At the DFT-LDA level, In₂SeTe₂ monolayer, α-In₂Se₃ structure, selenium-indium-tellurium-indium-tellurium from the bottom (the polar form is the one with its fourfold metal below, uniform polarization reversal at fixed lattice) (remark: not checked against measurements; rough, as the gap is nearly or fully closed; the gap closes away from the polar form, so it's sensitive to the k-mesh) shows a switching barrier from the polar form of 45.24 meV per 5-atom cell and a switching barrier back from the reversed form of 26.37 meV per 5-atom cell. According to r2SCAN meta-GGA, an α-In2Se3-type monolayer of AlInSSe2 (Se-Al-S-In-Se from the bottom) (the polar form is the one with its fourfold metal below, uniform polarization reversal at fixed lattice) (remark: not checked against measurements) has a switching barrier from the polar form of 433.50 meV per 5-atom cell and a switching barrier back from the reversed form of 59.25 meV per 5-atom cell.